DFT results

DD-PBE0 on HSE06 geometries gives a complex of an Y dopant on a Ge site and an Y dopant on a Ge site in alpha-quartz GeO2 (P3121, trigonal) (charge -1, spin 1/2, about C1 symmetry, nucleus: Y with 7 O at 2.09 to 3.01 Å, part of the defect, 4.74 Å from the atom with the most spin) (remark: this charge is never the stable one) an integrated spin magnetization in the atom's Voronoi volume of 0.002 electrons. rev-vdW-DF2 gives the band of the symmetric N-H stretch of hydrogen-bonded NH2 bonded to Al (one mode per cell) at the reacting site before the step N-H* + N-Hf(NH2)3* → (N)2Hf(NH2)2* + NH3 (earlier: HfCl4 binds at N-H and loses Cl as HCl, then NH3 replaces the grafted group's Cl with NH2, releasing HCl (three times)) on AlN(10-10), with one NH2 on each top Al and one H on each top N (0.9 nm² cell) an ω_harm of 3305 cm-1. rev-vdW-DF2 gives atomic boron adsorbed on the Si–Ti-terminated (0001) surface of Ti5Si3 (2.1 × 10¹⁴ B atoms/cm², lowest-energy position) a lowest of three vibrational eigenfrequencies with only the B atom free to move of 400 cm-1, a second lowest of the three B normal-mode frequencies in a rigid host of 473 cm-1 and a B vibrational frequency (highest of three modes, frozen lattice) of 609 cm-1. ωB97M-V/C-PCM//B3LYP-D4 gives the aqueous reaction H2O + Ta(O)(OH)2(NHTa(O)(OH)2) → Ta(O)(OH)2(NH2) + Ta(O)(OH)3 (undissociated molecules at 1 mol/L in pure water, no explicit solvent) (remark: checked against only a few measurements) a ΔG at 25 °C of -50.9 kJ/mol. r²SCAN ΔSCF predicts that a Ga atom (with a share of the trapped electrons; neighbours O at 1.86, 1.91 and 2.00 Å; nearest metal In at 2.85 Å; 3.43 Å from the defect) at an O vacancy holding one H (charge -1; as H on metal; the missing O was bonded to 2 In and 2 Ga; nearest metals Ga at 1.8 Å, In at 2.3 Å, In at 2.6 Å, Ga at 3.4 Å and Ga at 3.5 Å) in indium gallium oxide (amorphous, 3 In per 1 Ga) (remark: not checked against measurements; a learned potential made the glass; the structure isn't a minimum in HSE06; it may ionize in a larger cell; metals trap two of the electrons, and in HSE06 such forms are almost never as stable as charge +1; includes a lasting rearrangement of the glass; without the cell's charged background, about 0.2 eV higher per unit of positive charge) has a Ga 2p core-level binding energy shift relative to the Ga average in the defect-free film of -0.77 eV. DFT-PBEsol gives a Co_Ru substitutional defect at the Σ7 (321)[-111] symmetric tilt GB in RuAl (CsCl type) (one impurity atom per 1.00 nm²) (remark: not checked against measurements) an effect of solute on work of separation, per solute atom, Rice-Wang (positive = cohesion-enhancing, negative = embrittling), ground-state solute site on either fracture surface of 0.19 eV. LAK on r²SCAN geometries gives an O atom (neighbours Ga at 1.91 Å (which has 5 O), Zn at 2.01 Å (4 O), In at 2.18 Å (6 O); 2.69 Å from the defect) at an O vacancy with one H 2.7 Å away (charge 0; as H on metal; the missing O was bonded to 1 In, 1 Ga and 1 Zn; the metals nearest to the vacant site are In at 2.0 Å, Zn at 2.1 Å, Zn at 2.3 Å, Zn at 3.1 Å and In at 3.2 Å) in glassy InGaZnO4 (remark: not checked against measurements; a learned potential made the glass; the structure isn't a minimum in HSE06; it may ionize in a larger cell; this form is never the stable one in HSE06) a ¹⁷O a_iso of -96.0 MHz, a smallest-magnitude principal value of the ¹⁷O hyperfine tensor of -87.0 MHz, a principal value of A(¹⁷O) with the second-largest magnitude of -88.0 MHz and a principal value of A(¹⁷O) with the largest magnitude of -111 MHz. DFT-PBEsol predicts that polar orthorhombic (Pca21) ZrO2 with uncompensated vacancies on 1.56% of the O sites ((111) film at 0% biaxial strain, Zr32O63 cell, uniform polarization reversal through the tetragonal structure) (remark: not checked against measurements) has a switching barrier Eb of 41.7 meV per formula unit, a total energy change on polarization reversal with the dopant configuration frozen of 0.1 meV per formula unit and a Ps along c (ΔP/2) of 55.4 μC cm⁻². r²SCAN+rVV10 gives one Pd atom adsorbed on bare β-Mo2N-type tetragonal W2N(001) (remark: this method missed its lab check on barriers; the slab's magnetism may be an artefact; the surface is metastable, as it has a lower form) an Ed (hopping, second easiest direction) of 1.428 eV. harmonic transition-state theory on r²SCAN+rVV10//rev-vdW-DF2 predicts that the reaction Ni(dmap)* → Ni* + dmap* on Ni/Si-terminated NiSi(010) (axes b < a < c) (dmap: 1-dimethylamino-2-propoxide) (remark: the same calculation in rev-vdW-DF2 missed its lab check on barriers) has a log10 of the forward rate constant in s⁻¹ at 200 °C of 4.6, a log10 of the forward rate constant in s⁻¹ at 300 °C of 6.0, a log10 of the forward rate constant in s⁻¹ at 400 °C of 7.0 and a log10 of the reverse reaction rate per site in s⁻¹ at unit coverages and 300 °C of 8.1. DFT-HSE06 predicts that As on N's site in beta-Si3N4 (P63/m) (6h N site, charge -2, As relaxed off the site) (remark: its small supercell probably lowers the symmetry) has a length of each of the 2 shortest As–Si contacts, counting neighbors of As and of its unrelaxed position of 2.21 Å, a spring constant for stretching between arsenic and each of the 2 closest silicon atoms adjacent to it or to its initial position of 14.4 eV/Å², a 3rd shortest As–Si distance, counting neighbors of As and of its unrelaxed position of 2.22 Å and a longitudinal spring constant between arsenic and its 3rd nearest silicon atom among the neighbors of its relaxed and initial positions of 12.5 eV/Å². DFT-r2SCAN gives diffusion of oxygen in bulk aluminum (remark: this method missed its lab check) a diffusion barrier of interstitial O of 1.24 eV. DFT-PBEsol gives niobium replacing copper at the 60-degree (1/2)⟨110⟩ dislocation in Cu (Fm-3m, cubic) (slip vector 1/2⟨110⟩ on (111), line sense along ⟨110⟩, one defect per 7.6 Å of dislocation length) a Nb nearest-neighbour distance in bulk of 2.55 Å and a Löwdin charge of Nb in the bulk of -0.55 e. RPBE predicts that Ta grain-boundary diffusion in the (10-12)[1-210] symmetric tilt GB of HCP Ru (remark: the same calculation in r2SCAN missed its lab check) has an Em of the Ta–vacancy complex on Ru sites, ∥ [1-210] of 2.27 eV and an Em of the Ta–vacancy complex on Ru sites, ∥ [10-1-1] of 2.79 eV. DFT-PBEsol gives Mg_6 on H-terminated Si(100)-(2×1), one H per dimer atom (lowest-energy geometry found, no chemical reaction with the support) (remark: the same calculation in r2SCAN+rVV10 missed its lab check; a larger cell may hold a lower, longer shape; rests on an intact structure that is metastable against reacting with the surface) a formation energy per metal atom (reference: bulk metal) of 0.98 eV and an average energy per atom needed to remove all atoms of the cluster from the surface to vacuum as free atoms of 0.74 eV. RPBE gives H diffusion along the coincidence interface of Cu(111) with N-terminated wurtzite AlN(000-1) (surface cell ratio 13:9, misorientation 13.9°, ε1 = -2.2% and ε2 = -2.2% in AlN) (remark: the same calculation in r2SCAN missed its lab check; an idealized interface; some host atoms leave their sites in the lowest form; the cell's two interfaces act on each other across the thin layer) an energy penalty for interstitial occupancy by H relative to its most stable state there of 0.20 eV. r²SCAN+rVV10 gives the reaction Si-O + CH3OH → Si-OCH3 + H-O of one molecule with one Si-O bond in Si22C22O33H66 supercell representing low-k OSG (SiCOH) with one terminal methyl per Si (scissile bond of 1.63 Å chosen to give a low-energy product, attacked Si center 4-fold coordinated by O, departing O 2-fold by Si with a bond angle of 128°) (remark: this method missed its lab check on reaction energies; the glass is a bond-switching model) a reaction free energy ΔG (T = 25 °C, p = 1 bar for each gas) of 0.13 eV, a reaction free energy ΔG (T = 400 °C, p = 1 bar for each gas) of 0.80 eV and a reaction free energy ΔG (T = 900 °C, p = 1 bar for each gas) of 1.62 eV. transition-state theory on r²SCAN+rVV10 predicts that a single Pd adatom on bare CoSi2(111), ending in a Si-Co-Si trilayer (remark: this method missed its lab check on barriers) has a site-to-site jump frequency per path along the easiest direction at 25 °C of 1.4e-07 s⁻¹, a site-to-site jump frequency per path along the easiest direction at 100 °C of 0.0012 s⁻¹, a site-to-site jump frequency per path along the easiest direction at 250 °C of 38 s⁻¹ and a site-to-site jump frequency per path along the easiest direction at 400 °C of 12000 s⁻¹. optB88-vdW//rev-vdW-DF2 predicts that the reaction Pt(CH2)(CH3)(cod)* → Pt(CH3)(cod)* + CH2* on Pt(111) (cod: 1,5-cyclooctadiene) (remark: this method puts whole depositions too far uphill; an adsorbate's ring lies on the surface, and has nearly left its metal) has a reaction energy at infinite separation of the adsorbed species of -0.35 eV. ωB97M-V/C-PCM//B3LYP-D4 predicts that H2SO5-induced Si–C bond oxidation in aqueous medium for a cluster mimicking low-k SiOC:H (Si(OSiH3)2(OH)-CH3) (multi-step oxidation pathway, 3 extra explicit waters, 1 mol L⁻¹ pre-associated etchant) (remark: this method missed its lab check; probably too high, as this functional overestimates saddles with a long O-O bond) has a Gibbs energy of the second transition state relative to the separated reactants (C-O forms, Si-C breaks, O-O breaks and 2 H transfers, 25 °C) of 174.6 kJ/mol. DD-PBE0 on HSE06 geometries predicts that a complex of a La dopant on a Hf site and a La dopant on a Hf site in hafnon (HfO4Si) (charge -1, spin 1/2, about C2h symmetry, nucleus: Hf with 8 O at 2.07 to 2.33 Å, 4.51 Å from the atom with the most spin, mean of 2 alike) has an integrated spin magnetization in the atom's Voronoi volume of -0.004 electrons. HSE06 on r²SCAN geometries predicts that an O atom (bonded to 2 In and 2 Zn at 1.96 to 2.28 Å) in indium zinc oxide (amorphous, 2 In per 1 Zn) (quenched sample no. 6, free of defects) (remark: such values missed their lab check; a learned potential made the glass) has a NQCC C_Q for ¹⁷O of 4.22 MHz. DFT-r2SCAN predicts that an In atom (bonded to 6 O; 2.74 Å from the defect) at two interstitial H from a split H2 (charge 0; as one H on metal and a hydroxyl; the metals nearest to either H are In at 1.7 Å, In at 2.7 Å, In at 2.8 Å, In at 2.9 Å and In at 3.2 Å) in glassy In2O3 (remark: such values missed their lab check, which had only other elements; a learned potential made the glass; includes a lasting rearrangement of the glass) has a ¹¹⁵In C_Q of 239 MHz and an asymmetry parameter of the nuclear quadrupole interaction of 0.26. DFT-r2SCAN predicts that an In atom (bonded to 6 O at 2.03 to 2.47 Å) in amorphous In-Ga-Zn-O (In:Ga:Zn = 5:1:3) (quenched sample no. 6, free of defects) (remark: such values missed their lab check, which had only other elements; a learned potential made the glass) has a ¹¹⁵In C_Q of -270 MHz and an asymmetry parameter of the nuclear quadrupole interaction of 0.59. B3LYP-D4/C-PCM with no outer waters predicts that [WO3(C6H4NO2)(OH)]²⁻(aq) (distorted octahedral, singlet, ligand bound by 1 carboxyl O and 1 ring N; ligand, in any protonation state: picolinate) has a harmonic frequency of the highest-energy normal mode of 3830 cm-1. HSE06 ΔSCF on r²SCAN geometries gives an In atom (neighbours O at 2.05, 2.15, 2.33, 2.40 and 2.52 Å; H at 1.77 Å; nearest metal Zn at 3.18 Å; 1.77 Å from the defect) at an O vacancy holding one H (charge -1; as H on metal; the missing O was bonded to 2 In, 1 Ga and 1 Zn; nearest metals Zn at 2.0 Å, In at 2.2 Å, In at 2.3 Å, Ga at 2.5 Å and Ga at 3.3 Å) in amorphous In-Ga-Zn-O (In:Ga:Zn = 4:1:1) (remark: not checked against measurements; a learned potential made the glass; it may ionize in a larger cell; metals trap two of the electrons, and in HSE06 such forms are almost never as stable as charge +1; without the cell's charged background, about 0.2 eV higher per unit of positive charge) an In 3d core-level binding energy shift relative to the In average in the defect-free film of -0.27 eV. r²SCAN+rVV10 on rev-vdW-DF2 geometries predicts that an ordered monolayer of the amine C10H6F17N (R-NH2 → RNH2*, R = 1H,1H,2H,2H-perfluorodecyl) on bare Ta(110) surface (packing density 2.61 molecules/nm², 1 per supercell) (remark: not checked against measurements) has an average reaction energy per adsorbate (uncoated surface and gas as reference, negative = favourable) of -2.03 eV and a work function of the bare surface of 5.02 eV. DFT (LDA) predicts that perovskite CaTiO3 with 1 Nd for Ca and 1 Al for Ti in 8 formula units (one quasi-random cell, stress-free, space group P1, pseudocubic axes a ≤ b ≤ c, single domain at 0 K and fixed strain) (remark: the same calculation in r2SCAN+rVV10 missed its lab check; the perovskite cell's tilts and polarity may come from its cation order; the cell is polar, so this may be a frozen ferroelectric's response; r2SCAN+rVV10 overestimates undoped CaTiO3's permittivity) has an orientationally averaged static dielectric constant of 109, an εs along a of 99.8, a static εr along b of 121 and a static relative permittivity along the c axis of 106. PBEsol ΔSCF on r²SCAN+rVV10 geometries predicts that a Si atom (in SiH3; bonded to 3 H, and to O of the surface) of reacted SiH3Cl (split into SiH3 (on O) and Cl (on Zr)) on bare monoclinic ZrO2(-111) (coverage 0.75 per nm²) (remark: its lab check passed, but had no case like this; other products may be lower) has a Si 2p3/2 BE (vs. E_vac of the adsorbate-free surface, one-point calibration to experiment) of 106.27 eV. DFT (LDA) gives rock-salt AlN co-doped with 12.5 at.% Be and 12.5 at.% Hf (cation basis) (fully relaxed Al36Be6Hf6N48 supercell, one special quasi-random structure) (remark: the same calculation in r2SCAN+rVV10 missed its lab check) a relative energy (wurtzite phase = 0) of 144.0 meV per formula unit. DFT-r2SCAN gives a self-supporting film (orientation (001), thickness 0.71 nm) of Al3Ru2 (I4/mmm, tetragonal) (5 atomic layers thick, terminated on each side by Al 1.26 Å above the next Ru plane before relaxation, current in the [010] direction at 300 K) (remark: not checked against measurements) a ballistic conductance per unit width G/W of 4.56 G₀/nm, a specific ballistic conductance Gb/A of 0.495 ×10¹⁵ S/m², a per-area ballistic conductance ratio (G/A)/(G/A)_bulk of 1.01 and a σ/σ_bulk in the constant relaxation time approximation with τ = τ_bulk of 1.19. ωB97M-V/SMD//B3LYP-D4 gives Ge-H bond oxidation by H2SO5 in water (SiGe cluster model GeH(SiH3)2-H) (one-step oxidation mechanism, with 3 additional explicit waters, etchant as a preformed complex at 1 M) (remark: this method missed its lab check) an electronic energy ΔE of the prereaction complex referenced to the free reactants of -16.5 kJ/mol and an electronic energy of the post-reactive complex measured from the reactants at infinite separation of -411.7 kJ/mol.